Computed values

We ran WC on PbHfO3 in Amm2 and found that its total-energy difference E − E_Pm-3m is -13.74 meV/atom.
We ran SevenNet-l3i5 (machine-learned potential) on tetragonal PbZrO3 in No. 99 and found that its total-energy difference E − E_Pm-3m is -45.74 meV/atom.